When Cu3OF5 (space group P-1) is calculated with r2SCAN, the log-log slope of magnetic moment versus volume is 0.15 and the bulk modulus −V(∂P/∂V) is 79.9 GPa.
We ran r2SCAN on Co2ErSi2 (space group I4/mmm) and found that its R at λ = 450 nm is 41 %, its R at λ = 550 nm is 43 %, its R at λ = 633 nm is 50 % and its R at λ = 650 nm is 51 %.
We ran r2SCAN+rVV10 on ScY3La2Te6 (space group C2/m) and found that its theoretical band-gap energy is 0.00 eV.
When Na3LiP2O7 (space group C2221) is calculated with r2SCAN, the average Bader volume per Na atom is 8.6 Å^3, the average Bader volume per Li atom is 3.0 Å^3, the average Bader volume per P atom is 2.8 Å^3 and the average Bader volume per O atom is 16.8 Å^3.
When Ca4SbAsO (space group I4mm) is calculated with r2SCAN, the occupation n_4p per As atom is 5.0, the arsenic 4p band centre (filled states only, valence band top at zero) is -1.31 eV, the occupation n_2p per O atom is 5.4 and the oxygen 2p band centre (filled states only, valence band top at zero) is -3.67 eV.
When HgPdGd (space group P-62m) is calculated with r2SCAN, the bulk modulus K is 93 GPa.
We ran r2SCAN on Ag3Se2 (space group C2/m) and found that its average QTAIM charge of Ag is 0.35 e and its average QTAIM charge of Se is -0.53 e.
When CuPd3Sr2Ge4 (space group P-4m2) is calculated with r2SCAN, the volume-normalised absorption cross-section of a small spherical particle in water over 400–700 nm is 24 μm²/μm³ and the volume-normalised absorption cross-section of a small spherical particle in water over 700–1350 nm is 8.7 μm²/μm³.
We ran r2SCAN on Sr2GeO4 (space group P21/m) and found that its pressure coefficient of the band gap dE_g/dP is 79.6 meV/GPa, its theoretical slope of E_g versus the natural logarithm of volume is -4.60 eV, its theoretical direct band gap deformation potential ∂E_g,dir/∂ln V is -4.60 eV and its bulk modulus −V(∂P/∂V) is 57.7 GPa.
When AuPd3Ti (space group P-1) is calculated with r2SCAN, the d_NN(Ti–Pd) is 2.55 Å, the d_NN(Pd–Au) is 2.72 Å and the first-neighbor distance r(Pd–Pd) is 2.73 Å.
We ran r2SCAN on RhMn3La2P4 (space group P-4m2) and found that its atomic volume is 18.3 Å³/atom.
We ran r2SCAN on Lu2Ti2O7 (space group P21) and found that its atomic volume is 11.3 Å³/atom.
When CrScO4 (space group C222_1) is calculated with r2SCAN+U, the effective mass of electrons along the crystallographic a axis is 1.9 m₀, the effective electron mass in the c direction is 2.0 m₀ and the electron effective mass along b is 6.2 m₀.
We ran r2SCAN on GaY2P (space group Cmcm) (remark: metallic, and in good metals electrons carry most of the heat) and found that its electronic thermal conductivity LσT at room temperature (Wiedemann–Franz) is 19 W/(m·K), its Pugh's ratio B/G is 1.56, its longitudinal sound velocity is 5.46 km s⁻¹, its shear wave velocity is 3.21 km s⁻¹, its mean acoustic wave velocity is 3.56 km s⁻¹, its Debye characteristic temperature is 370 K and its minimum phonon thermal conductivity is 0.80 W/(m·K).
When ortho-II YBCO6.5 is calculated with r2SCAN, the elastic stiffness C11 is 241 GPa, the elastic stiffness C12 is 110 GPa, the elastic stiffness C13 is 53.1 GPa, the elastic stiffness C22 is 228 GPa, the elastic stiffness C23 is 52.0 GPa and the elastic stiffness C33 is 134 GPa.
When MoSn2NaF8 (space group P-1) is calculated with r2SCAN+U, the d_NN(Mo–F) is 2.05 Å, the d_NN(Sn–F) is 2.08 Å and the d_NN(Na–F) is 2.18 Å.
When Nb2BaFr2O7 (space group C2/m) is calculated with r2SCAN shifted to the HSE06 gap, the refractive index at 589 nm for light polarized almost perpendicular to the bc plane is 2.06, the n_b(589 nm) is 2.11 and the refractive index at 9° from [001] at a wavelength of 589 nm is 2.17.
We ran r2SCAN+rVV10 on C14H8N2O4 (space group Pc) and found that its d_NN(C–H) is 1.08 Å, its d_NN(C–O) is 1.21 Å, its d_NN(O–N) is 1.23 Å, its first-neighbor distance r(C–C) is 1.38 Å and its d_NN(C–N) is 1.41 Å.
When Ga2Ba3Si3 (space group Cmcm) is calculated with r2SCAN, the average Bader volume per Ba atom is 29.1 Å^3, the average Bader volume per Ga atom is 24.1 Å^3 and the average Bader volume per Si atom is 29.0 Å^3.
When AlIrCoHf (space group F-43m) is calculated with r2SCAN, the log-log slope of magnetic moment versus volume is 1.12 and the bulk modulus −V(∂P/∂V) is 198 GPa.
When AgGaS2 (I-42d) is measured, the C11 is 87.9 GPa (chalcopyrite, Brillouin scattering), the C12 is 58.4 GPa (tetragonal, single crystal, 298 K), the C13 is 59.2 GPa (tetragonal, single crystal, 298 K), the C33 is 75.8 GPa (chalcopyrite, Brillouin scattering), the C44 is 24.1 GPa (chalcopyrite, Brillouin scattering) and the C66 is 30.8 GPa (tetragonal, single crystal, 298 K). When chalcopyrite AGS is calculated with r2SCAN, the elastic stiffness C11 is 90.2 GPa, the elastic stiffness C12 is 60.0 GPa, the elastic stiffness C13 is 59.5 GPa, the elastic stiffness C33 is 79.2 GPa, the elastic stiffness C44 is 24.0 GPa and the elastic stiffness C66 is 33.0 GPa.
We ran r2SCAN on Ag5Pt5Ca2 (space group Pmmm) and found that its average QTAIM charge of Ca is 1.52 e, its average QTAIM charge of Pt is -0.56 e and its average QTAIM charge of Ag is -0.05 e.
When MgAg2GeSe4 (space group I-4) is calculated with r2SCAN+rVV10, the bulk modulus K is 53 GPa.
We ran r2SCAN+rVV10 shifted to the HSE06 gap on Eu2SBr2 (space group R-3m) and found that its ordinary index n_o at 589 nm (E ⊥ c) is 2.56 and its refractive index along the c axis at 589 nm is 2.48.
We ran r2SCAN on AlCuLa4 (space group P2_1/m) and found that its average Bader volume per La atom is 28.4 Å^3, its average Bader volume per Cu atom is 28.8 Å^3 and its average Bader volume per Al atom is 33.9 Å^3.
We ran r2SCAN+rVV10 on C19H14FN3O3 (space group P-1) and found that its m_e* at 9° from [11−1] is 3.6 m₀, its m_e* at 26° from [101] is 8.4 m₀ and its effective electron mass along a direction 22° from [010] is 24 m₀.
We ran r2SCAN on Sc2Se (space group Pnma) and found that its d_NN(Sc–Se) is 2.75 Å.
When Al2Ni3Ti (space group P-3m1) is calculated with r2SCAN (remark: metallic, and in good metals electrons carry most of the heat), the Pugh's ratio B/G is 2.28, the longitudinal sound velocity is 6.72 km s⁻¹, the shear wave velocity is 3.53 km s⁻¹, the mean acoustic wave velocity is 3.95 km s⁻¹, the Debye characteristic temperature is 510 K and the minimum phonon thermal conductivity is 1.4 W/(m·K).
When SnAl4Au3Y2 (space group P-4m2) is calculated with r2SCAN, the elastic stiffness C11 is 153 GPa, the elastic stiffness C12 is 60.9 GPa, the elastic stiffness C13 is 88.7 GPa, the elastic stiffness C33 is 140 GPa, the elastic stiffness C44 is 36.7 GPa and the elastic stiffness C66 is 43.6 GPa.
We ran r2SCAN on TaRuPdPt (space group Pmmm) and found that its volume-normalised absorption cross-section of a small spherical particle in water over 400–700 nm is 8.0 μm²/μm³ and its volume-normalised absorption cross-section of a small spherical particle in water over 700–1350 nm is 2.9 μm²/μm³.
When Ba3LaIn4 (space group P4/mmm) is calculated with r2SCAN, the occupation n_5p per Ba atom is 5.9, the mean energy of the filled barium 5p states measured from the Fermi level is -14.11 eV, the occupation n_5d per La atom is 2.2, the mean energy of the filled lanthanum 5d states measured from the Fermi level is -1.85 eV, the occupation n_4f per La atom is 0.1 and the mean energy of the filled lanthanum 4f states measured from the Fermi level is -0.96 eV.
When P2Te (space group C2/m) is calculated with r2SCAN+rVV10, the atomic volume is 23.9 Å³/atom.